DFT results

HSE06 run on KCuHfSe2S (Cmcm) finished: calculated minimum direct band gap = 1.37 eV, calculated SOC-corrected band gap = 1.30 eV, calculated lowest direct bandgap including spin-orbit interaction = 1.35 eV
HSE06 run on Fr2AgF4 (Cmce) finished: calculated minimum direct band gap = 3.00 eV, calculated SOC-corrected band gap = 2.50 eV
HSE06 run on Sr2N2Cl (C2/c) finished: calculated minimum direct band gap = 1.20 eV
HSE06 run on Cl5Fr2MoO (I4mm) finished: calculated minimum direct band gap = 2.99 eV
HSE06 run on Cs2LiBiCl6 (Fm-3m) finished: calculated minimum direct band gap = 4.92 eV, calculated SOC-corrected band gap = 3.37 eV, calculated lowest direct bandgap including spin-orbit interaction = 3.87 eV
HSE06 run on Ba2S4Sn (Pna21) finished: calculated minimum direct band gap = 3.51 eV, calculated SOC-corrected band gap = 3.49 eV, calculated lowest direct bandgap including spin-orbit interaction = 3.49 eV
HSE06 run on Al2CdI8 (C2/m) finished: calculated minimum direct band gap = 3.33 eV, calculated SOC-corrected band gap = 3.02 eV, calculated lowest direct bandgap including spin-orbit interaction = 3.11 eV
HSE06 run on x-Ca2SiO4 (P21/c) finished: calculated minimum direct band gap = 6.13 eV, calculated SOC-corrected band gap = 6.13 eV
HSE06 run on Rb2Na3InO4 (Pnnm) finished: calculated minimum direct band gap = 3.49 eV, calculated SOC-corrected band gap = 3.49 eV
HSE06 run on Tl3Y(PO4)2 (P-3m1) finished: calculated minimum direct band gap = 4.68 eV, calculated SOC-corrected band gap = 4.36 eV, calculated lowest direct bandgap including spin-orbit interaction = 4.46 eV
HSE06 run on dilithium manganese silicate (Pnma) finished: calculated minimum direct band gap = 4.92 eV
HSE06 run on Fr2RbScCl6 (Fm-3m) finished: calculated minimum direct band gap = 5.74 eV, calculated SOC-corrected band gap = 5.72 eV, calculated lowest direct bandgap including spin-orbit interaction = 5.75 eV